First-principles data

We ran PBE+D3(BJ) on Nb2 S5 Se1 Te2 W2 (Pm, #6) and found that its formation energy referenced to the Pm phases of Nb2W2S5Se3 and Nb2W2S5Te3 is -2.000 meV per atom.